Calculated properties

Crystal, Symmetry, Theory, Compression modulus [GPa]
intermetallic ZrTiNb3In, P4mm, r²SCAN+rVV10, 134